Crystal; System; Functional; Remark; Result
amorphous SiO2 with 4.1 F per nm²; "etch step (*O)SiF3 + HF(g) → *OH + SiF4(g) (HF breaking the last Si-O back bond; once the site has reacted with 1 HF), at the Si that starts bonded to F at 1.56, F at 1.57, F at 1.57 and O at 1.61 Å, whose 1.61 Å bond breaks, 1.45 nm² cell"; HSE06-D3(BJ)//r2SCAN+rVV10; "r2SCAN+rVV10 missed its lab check on barriers; one patch of a glass that a learned potential made; one site of one small amorphous model; the surface is metastable, as it has a lower form"; "activation energy from the adsorbed state 1.09 eV; ΔE‡ measured from the separated reactants 0.88 eV; transition-state energy relative to the adsorbed products 1.30 eV"
Si(001)-(2×1):Cl surface, apart from the reacting sites; reaction H2Se(g) → SeH* + H* (dissociative adsorption) at the two atoms of one dimer (bare Si and bare Si), 2.36 nm² cell; HSE06-D3(BJ)//r2SCAN+rVV10; r2SCAN+rVV10 missed its lab check on barriers; "activation energy from the adsorbed state 0.18 eV; apparent barrier referenced to separated reactants -1.19 eV; E_a,rev 1.79 eV"